| compound | symmetry | functional | mixing energy relative to V2MoPd and W2MoPd in the P4/nmm structure [meV atom⁻¹] |
|---|---|---|---|
| tetragonal VW7Mo4Pd4 | I4mm | DFT (r2SCAN) | 4.271 |